Relaxed structures from a DFT study of interstitial O at the Ga core of the perfect 60° dislocation in GaAs (F-43m)

They can include metastable forms and reference structures, such as a clean host or a free molecule. Learned potentials proposed many of the starting structures, and made any amorphous part.

The defect in the dipole's cell (As288Ga288O), relaxed in r2SCAN:
577
Lattice="18.9511 -19.7375 -0.8986 22.6495 19.7375 0.508 0 0 16.0337" pbc="T T T"
As 22.992 -3.708 -0.008
Ga 18.335 -2.88 -0.006
Ga 25.285 -2.863 -0.02
Ga 23.179 -6.171 0.136
As 16.1 -3.755 0.084
As 30.308 -3.449 0.089
As 20.646 -16.859 0.214
Ga 23.026 -16.026 0.209
As 23.19 -13.559 0.237
As 25.605 -10.276 0.229
Ga 20.928 -9.453 0.222
As 20.873 -6.993 0.161
As 27.949 -6.925 0.195
Ga 16.269 -6.194 0.223
Ga 16.122 -16.035 0.274
As 16.275 -13.581 0.33
Ga 25.554 -12.768 0.251
Ga 18.58 -12.741 0.269
As 18.624 -10.286 0.268
Ga 27.951 -9.444 0.267
Ga 30.281 -5.992 0.252
Ga 14.071 -9.479 0.389
As 14.014 -7.058 0.392
Ga 11.647 -3.018 0.418
As 11.14 -0.643 0.385
As 11.787 -10.287 0.515
Ga 32.845 -2.731 0.52
Ga 9.477 -6.369 0.624
As 7.164 -7.048 0.729
As 9.473 -3.987 0.747
As 40.427 -0.435 0.671
As 33.492 -0.317 0.742
Ga 35.909 0.445 0.703
As 36.458 2.868 0.844
Ga 5.173 -2.856 0.88
Ga 32.139 3.972 1.015
Ga 34.446 7.045 0.965
As 5.71 -0.44 1.077
Ga 8.135 0.33 1.069
Ga 1.199 0.443 1.053
As 8.823 2.743 1.139
As 29.904 3.115 1.141
As 32.134 6.36 1.064
As 11.316 6.001 1.249
Ga 27.563 7.079 1.241
Ga 29.816 10.282 1.167
Ga 11.357 3.449 1.263
Ga 13.652 6.921 1.325
As 13.66 9.443 1.275
As 27.524 9.498 1.26
Ga 25.334 13.59 1.345
Ga 25.44 3.751 1.405
As 18.406 6.152 1.406
As 25.313 6.195 1.351
Ga 20.711 6.983 1.402
As 20.671 9.444 1.38
Ga 16.003 10.273 1.354
Ga 22.975 10.283 1.354
As 23.03 12.739 1.386
As 16.065 12.763 1.365
Ga 18.426 13.559 1.405
As 25.506 16.041 1.425
As 14.445 -0.545 1.54
As 16.252 2.834 1.458
As 23.207 2.865 1.493
Ga 18.553 3.686 1.485
As 18.621 16.023 1.473
Ga 20.997 16.865 1.475
As 28.193 -0.247 1.639
As 21.359 -0.439 1.737
Ga 16.673 0.385 1.662
Ga 23.612 0.426 1.705
Ga 28.794 -2.637 1.823
As 19.519 -3.717 2.021
As 26.551 -3.653 2.023
Ga 21.793 -2.879 1.978
Ga 30.254 0.885 2.033
Ga 14.933 -2.929 2.071
Ga 19.538 -16.022 2.226
Ga 22.041 -12.734 2.242
As 22.094 -10.268 2.229
Ga 24.424 -9.452 2.223
As 17.422 -7.014 2.228
As 24.391 -6.975 2.158
Ga 19.7 -6.171 2.158
Ga 26.718 -6.134 2.175
As 17.201 -16.882 2.264
As 19.711 -13.563 2.265
Ga 15.18 -12.732 2.35
As 29.119 -10.316 2.291
Ga 17.484 -9.461 2.278
As 31.478 -6.88 2.294
As 15.2 -10.297 2.378
Ga 12.872 -6.264 2.414
As 12.751 -3.852 2.401
Ga 10.641 -9.52 2.542
Ga 33.856 -6.112 2.465
As 34.003 -3.626 2.538
As 10.616 -7.122 2.601
Ga 36.446 -2.859 2.581
As 36.969 -0.429 2.696
Ga 39.353 0.422 2.684
Ga 6.076 -6.206 2.757
Ga 8.462 -3.095 2.793
Ga 32.549 0.708 2.792
As 6.16 -3.776 2.858
Ga 35.454 3.783 2.868
As 35.538 6.207 2.947
As 33.163 3.069 2.986
As 9.049 -0.727 3.095
As 2.272 -0.414 3.05
Ga 4.651 0.437 3.079
As 5.206 2.864 3.109
Ga 7.654 3.62 3.138
Ga 30.997 7.117 3.091
As 30.966 9.518 3.149
O 30 -2.496 3.205
Ga 28.764 3.905 3.162
As 7.761 6.113 3.161
As 28.718 6.313 3.227
Ga 10.14 6.89 3.232
As 12.667 2.705 3.305
As 24.113 9.459 3.35
Ga 12.488 10.323 3.254
Ga 26.395 10.308 3.281
As 26.428 12.743 3.332
Ga 13.145 0.233 3.422
As 26.597 2.92 3.412
Ga 14.987 3.635 3.419
As 14.879 6.122 3.353
As 21.883 6.161 3.41
Ga 17.206 6.966 3.397
Ga 24.16 7.011 3.359
As 17.181 9.444 3.365
Ga 19.51 10.265 3.384
As 19.574 12.73 3.405
Ga 21.903 13.566 3.399
Ga 24.436 16.891 3.444
As 19.764 2.859 3.514
Ga 22.037 3.705 3.484
As 22.101 16.024 3.466
As 17.897 -0.446 3.713
Ga 20.156 0.412 3.702
Ga 27.033 0.498 3.678
As 24.814 -0.426 3.758
As 23.018 -3.707 4.015
Ga 18.335 -2.88 4.002
Ga 25.32 -2.856 4.011
Ga 23.184 -6.17 4.147
As 16.1 -3.755 4.093
As 20.647 -16.859 4.222
Ga 23.027 -16.025 4.217
As 23.192 -13.557 4.246
As 25.61 -10.273 4.238
Ga 20.93 -9.452 4.231
As 20.877 -6.991 4.17
As 27.966 -6.913 4.21
Ga 16.269 -6.195 4.232
Ga 16.125 -16.034 4.283
As 16.277 -13.58 4.339
Ga 25.556 -12.765 4.26
Ga 18.581 -12.74 4.277
As 18.626 -10.284 4.277
Ga 27.956 -9.436 4.275
Ga 30.332 -6.039 4.301
Ga 14.07 -9.48 4.397
As 14.013 -7.058 4.4
Ga 11.645 -3.018 4.425
As 11.139 -0.643 4.393
As 11.786 -10.289 4.523
Ga 9.476 -6.369 4.632
As 30.554 -3.487 4.554
Ga 33.014 -2.752 4.631
As 7.163 -7.049 4.737
As 40.429 -0.434 4.679
Ga 35.919 0.451 4.715
As 9.472 -3.986 4.755
As 33.516 -0.309 4.762
Ga 5.172 -2.856 4.887
As 36.462 2.871 4.854
Ga 32.137 3.968 5.019
Ga 34.445 7.043 4.973
As 5.71 -0.439 5.085
Ga 8.135 0.33 5.077
Ga 1.2 0.443 5.061
As 8.823 2.743 5.147
As 32.132 6.357 5.071
As 29.9 3.11 5.152
Ga 27.563 7.077 5.248
Ga 29.815 10.282 5.175
Ga 11.357 3.45 5.271
As 11.316 6.002 5.257
Ga 13.651 6.924 5.332
As 13.658 9.447 5.283
As 27.523 9.497 5.268
Ga 25.445 3.746 5.411
As 18.405 6.152 5.414
As 25.314 6.191 5.358
Ga 20.71 6.983 5.409
As 20.67 9.445 5.387
Ga 16.004 10.271 5.361
Ga 22.974 10.284 5.362
As 23.03 12.74 5.393
As 16.069 12.76 5.369
Ga 18.43 13.56 5.413
Ga 25.334 13.591 5.352
As 25.506 16.042 5.433
As 14.444 -0.545 5.548
As 16.251 2.834 5.465
As 23.21 2.863 5.503
Ga 18.553 3.686 5.493
As 18.628 16.024 5.477
Ga 21.002 16.866 5.48
As 21.362 -0.44 5.747
As 28.287 -0.375 5.738
Ga 16.673 0.385 5.67
Ga 23.617 0.424 5.726
As 19.519 -3.716 6.028
Ga 21.793 -2.88 5.986
As 26.607 -3.657 6.069
Ga 14.932 -2.93 6.078
Ga 30.273 0.896 6.056
Ga 19.54 -16.021 6.235
As 22.096 -10.267 6.237
Ga 24.426 -9.453 6.232
As 17.422 -7.014 6.236
As 24.394 -6.976 6.167
Ga 19.7 -6.171 6.165
Ga 26.723 -6.137 6.193
As 17.204 -16.88 6.273
As 19.712 -13.563 6.274
Ga 22.042 -12.733 6.251
As 29.122 -10.317 6.301
Ga 17.485 -9.459 6.286
As 31.5 -6.904 6.344
Ga 28.942 -2.765 6.265
Ga 15.182 -12.729 6.358
As 15.201 -10.295 6.386
Ga 12.871 -6.264 6.422
As 12.75 -3.852 6.408
Ga 10.64 -9.521 6.55
Ga 33.883 -6.139 6.486
As 10.615 -7.123 6.608
As 34.114 -3.66 6.604
Ga 36.515 -2.863 6.619
As 36.983 -0.425 6.707
Ga 39.361 0.424 6.695
Ga 6.075 -6.206 6.765
Ga 8.461 -3.095 6.801
Ga 32.57 0.732 6.804
As 6.159 -3.776 6.866
Ga 35.462 3.79 6.878
As 33.169 3.088 6.996
As 35.54 6.212 6.956
As 9.048 -0.728 7.103
As 2.273 -0.413 7.059
Ga 4.651 0.437 7.087
As 5.206 2.864 7.117
Ga 7.655 3.62 7.146
Ga 30.996 7.116 7.098
Ga 28.761 3.905 7.172
As 7.761 6.113 7.17
As 28.718 6.312 7.235
Ga 10.141 6.89 7.24
As 30.966 9.517 7.157
As 12.666 2.704 7.313
Ga 12.498 10.304 7.279
Ga 26.394 10.308 7.288
As 26.427 12.743 7.34
Ga 13.144 0.233 7.429
As 26.599 2.91 7.416
Ga 14.986 3.635 7.426
As 14.878 6.122 7.36
As 21.882 6.162 7.417
Ga 17.206 6.965 7.404
Ga 24.16 7.01 7.366
As 17.181 9.443 7.373
As 24.113 9.458 7.357
Ga 19.51 10.264 7.391
As 19.576 12.73 7.413
Ga 21.904 13.568 7.408
As 19.763 2.859 7.521
Ga 22.037 3.705 7.491
As 22.102 16.026 7.475
Ga 24.437 16.891 7.452
As 17.896 -0.446 7.72
Ga 20.155 0.412 7.709
Ga 27.052 0.49 7.69
As 24.826 -0.432 7.768
As 23.011 -3.709 8.022
Ga 18.334 -2.88 8.009
Ga 25.314 -2.87 8.021
As 16.099 -3.754 8.1
As 20.648 -16.858 8.231
Ga 23.028 -16.025 8.226
As 25.609 -10.275 8.247
Ga 20.929 -9.452 8.239
As 20.876 -6.992 8.178
As 27.963 -6.923 8.224
Ga 16.268 -6.194 8.239
Ga 23.182 -6.172 8.154
Ga 16.125 -16.034 8.291
As 16.277 -13.58 8.347
As 23.191 -13.558 8.254
Ga 25.556 -12.766 8.269
Ga 18.582 -12.74 8.285
As 18.625 -10.285 8.285
Ga 27.956 -9.443 8.287
Ga 30.308 -6.008 8.311
As 30.36 -3.454 8.275
Ga 14.07 -9.479 8.405
As 14.013 -7.058 8.408
Ga 11.644 -3.018 8.433
As 11.138 -0.643 8.4
As 11.786 -10.288 8.531
Ga 9.476 -6.369 8.64
Ga 32.908 -2.738 8.552
As 7.163 -7.049 8.745
As 40.435 -0.433 8.691
Ga 35.92 0.448 8.721
As 9.471 -3.987 8.763
As 33.507 -0.312 8.765
Ga 5.172 -2.856 8.896
As 36.463 2.871 8.862
Ga 32.137 3.973 9.03
Ga 34.445 7.045 8.981
As 5.71 -0.439 9.094
Ga 8.135 0.33 9.085
Ga 1.204 0.444 9.071
As 32.131 6.361 9.081
As 8.823 2.743 9.155
As 29.901 3.114 9.161
Ga 29.815 10.282 9.183
Ga 11.357 3.448 9.28
As 11.316 6 9.266
Ga 13.654 6.914 9.345
Ga 27.561 7.078 9.256
As 13.665 9.433 9.301
As 27.523 9.497 9.276
Ga 25.444 3.742 9.413
As 18.404 6.152 9.422
As 25.313 6.189 9.363
Ga 20.709 6.984 9.416
As 20.67 9.445 9.395
Ga 16.009 10.26 9.376
Ga 22.973 10.286 9.368
As 16.081 12.746 9.394
As 23.03 12.741 9.402
Ga 18.439 13.553 9.428
Ga 25.334 13.591 9.361
As 25.505 16.043 9.442
As 16.249 2.834 9.473
As 23.208 2.862 9.508
Ga 18.551 3.686 9.5
As 18.661 16.015 9.51
Ga 21.023 16.865 9.502
As 14.442 -0.545 9.555
Ga 16.67 0.385 9.676
Ga 23.617 0.423 9.728
As 21.361 -0.439 9.752
As 28.276 -0.362 9.76
As 19.515 -3.717 10.035
Ga 21.787 -2.88 9.993
As 26.601 -3.656 10.071
Ga 14.93 -2.93 10.085
Ga 30.267 0.903 10.074
Ga 19.539 -16.022 10.243
As 22.094 -10.268 10.246
Ga 24.424 -9.453 10.24
As 17.421 -7.014 10.244
As 24.389 -6.977 10.175
Ga 19.698 -6.171 10.173
Ga 26.716 -6.136 10.2
Ga 28.947 -2.772 10.162
As 17.202 -16.881 10.282
As 19.711 -13.563 10.282
Ga 22.041 -12.734 10.259
As 29.121 -10.321 10.311
Ga 17.484 -9.46 10.294
As 31.486 -6.899 10.338
Ga 15.182 -12.729 10.366
As 15.2 -10.295 10.394
Ga 12.871 -6.264 10.43
As 12.748 -3.852 10.416
Ga 33.863 -6.127 10.486
Ga 10.64 -9.52 10.558
As 10.615 -7.122 10.617
As 34.031 -3.642 10.557
Ga 36.467 -2.862 10.605
As 36.974 -0.43 10.715
Ga 39.357 0.423 10.703
Ga 6.076 -6.206 10.774
Ga 8.462 -3.095 10.81
Ga 32.566 0.732 10.809
As 6.16 -3.775 10.875
Ga 35.462 3.79 10.885
As 33.17 3.087 11.002
As 35.54 6.212 10.964
As 9.049 -0.728 11.112
As 2.275 -0.413 11.07
Ga 4.652 0.437 11.097
As 5.207 2.864 11.127
Ga 30.996 7.119 11.108
Ga 7.654 3.619 11.155
Ga 28.758 3.909 11.181
As 7.761 6.111 11.179
As 28.717 6.315 11.243
Ga 10.14 6.887 11.25
As 30.965 9.519 11.165
As 12.667 2.703 11.322
Ga 12.492 10.309 11.281
Ga 26.395 10.309 11.296
As 26.427 12.744 11.348
Ga 13.145 0.233 11.439
As 26.593 2.919 11.423
Ga 14.987 3.632 11.437
As 14.88 6.117 11.372
As 21.881 6.162 11.423
Ga 17.208 6.961 11.416
Ga 24.157 7.015 11.368
As 17.185 9.437 11.388
As 24.112 9.462 11.362
Ga 19.513 10.261 11.403
As 19.58 12.726 11.429
Ga 21.908 13.565 11.42
As 19.76 2.859 11.527
Ga 22.033 3.706 11.496
As 22.113 16.022 11.495
Ga 24.444 16.891 11.467
As 17.892 -0.446 11.726
Ga 20.149 0.412 11.713
Ga 27.039 0.502 11.705
As 24.817 -0.429 11.773
As 23.005 -3.708 12.025
Ga 18.329 -2.88 12.015
Ga 25.307 -2.867 12.02
As 16.096 -3.755 12.107
As 20.646 -16.859 12.24
Ga 23.027 -16.025 12.235
Ga 20.928 -9.453 12.247
As 20.872 -6.993 12.185
As 27.958 -6.921 12.228
Ga 16.268 -6.195 12.248
Ga 23.177 -6.171 12.161
As 30.338 -3.436 12.201
Ga 16.124 -16.035 12.299
As 23.19 -13.558 12.263
Ga 25.555 -12.767 12.277
Ga 18.58 -12.741 12.293
As 18.624 -10.285 12.293
As 25.608 -10.275 12.255
Ga 27.954 -9.442 12.294
Ga 30.3 -5.994 12.3
As 16.276 -13.581 12.356
Ga 14.07 -9.48 12.413
As 14.013 -7.058 12.417
Ga 11.646 -3.018 12.442
As 11.139 -0.643 12.41
As 11.786 -10.287 12.539
Ga 32.882 -2.736 12.544
Ga 9.476 -6.369 12.649
As 40.429 -0.435 12.698
Ga 35.912 0.447 12.729
As 7.164 -7.048 12.754
As 9.472 -3.986 12.772
As 33.498 -0.313 12.772
Ga 5.175 -2.856 12.907
As 36.461 2.869 12.869
Ga 32.137 3.973 13.037
Ga 34.445 7.045 12.99
As 5.711 -0.44 13.103
Ga 8.136 0.33 13.095
Ga 1.2 0.443 13.079
As 32.131 6.361 13.089
As 8.823 2.742 13.164
As 29.9 3.117 13.168
Ga 29.816 10.283 13.192
Ga 11.357 3.448 13.289
As 11.316 5.999 13.275
Ga 27.562 7.081 13.264
As 13.662 9.437 13.304
As 27.523 9.5 13.284
Ga 25.43 3.766 13.409
As 18.406 6.15 13.433
As 25.308 6.204 13.367
Ga 13.653 6.917 13.352
Ga 20.712 6.982 13.426
As 20.672 9.443 13.406
Ga 16.005 10.268 13.381
Ga 22.976 10.282 13.379
As 23.032 12.738 13.413
As 16.069 12.757 13.394
Ga 18.429 13.556 13.433
Ga 25.336 13.59 13.371
As 16.251 2.833 13.483
As 23.203 2.866 13.513
Ga 18.553 3.685 13.51
As 18.627 16.02 13.504
As 25.51 16.041 13.454
Ga 21.002 16.865 13.503
As 14.444 -0.545 13.565
Ga 16.673 0.385 13.686
Ga 23.599 0.425 13.727
As 21.348 -0.439 13.755
As 28.258 -0.349 13.758
As 19.509 -3.718 14.041
Ga 21.778 -2.879 13.994
As 26.585 -3.655 14.065
Ga 14.932 -2.929 14.095
Ga 28.927 -2.772 14.09
Ga 30.256 0.904 14.079
Ga 24.422 -9.455 14.248
As 24.384 -6.978 14.181
Ga 19.697 -6.172 14.182
Ga 26.707 -6.135 14.2
As 17.2 -16.883 14.29
Ga 19.537 -16.022 14.252
As 19.71 -13.564 14.29
Ga 22.04 -12.735 14.267
As 22.092 -10.269 14.254
As 29.119 -10.32 14.317
Ga 17.484 -9.461 14.302
As 17.42 -7.015 14.253
As 31.478 -6.894 14.332
Ga 15.181 -12.73 14.374
As 15.2 -10.295 14.403
Ga 12.872 -6.264 14.439
As 12.75 -3.851 14.426
Ga 33.854 -6.121 14.49
Ga 10.642 -9.519 14.567
As 10.616 -7.121 14.626
As 34.007 -3.636 14.562
Ga 36.447 -2.863 14.611
As 36.967 -0.432 14.722
Ga 39.351 0.422 14.71
Ga 6.077 -6.207 14.783
Ga 8.464 -3.095 14.819
Ga 32.556 0.733 14.817
As 6.162 -3.776 14.885
Ga 35.46 3.788 14.893
As 33.168 3.086 15.01
As 35.539 6.211 14.972
As 9.05 -0.728 15.121
As 2.272 -0.414 15.077
Ga 4.651 0.437 15.105
As 5.206 2.864 15.135
Ga 30.998 7.119 15.117
Ga 7.654 3.619 15.163
Ga 28.765 3.915 15.191
As 7.76 6.111 15.187
As 30.967 9.52 15.174
As 12.668 2.704 15.331
As 28.718 6.32 15.251
Ga 10.14 6.888 15.257
Ga 12.489 10.314 15.283
Ga 26.396 10.308 15.306
Ga 13.146 0.233 15.448
As 26.579 2.965 15.415
Ga 14.988 3.634 15.445
As 14.88 6.12 15.38
As 21.882 6.162 15.435
Ga 17.207 6.965 15.423
Ga 24.16 7.011 15.383
As 17.182 9.443 15.393
As 24.114 9.459 15.375
Ga 19.511 10.264 15.41
As 19.575 12.729 15.433
As 26.429 12.743 15.358
Ga 21.904 13.566 15.426
As 19.764 2.858 15.539
Ga 22.036 3.706 15.507
As 22.101 16.023 15.496
Ga 24.436 16.89 15.471
As 17.895 -0.446 15.738
Ga 20.154 0.411 15.725
Ga 26.99 0.566 15.666
As 24.798 -0.422 15.765
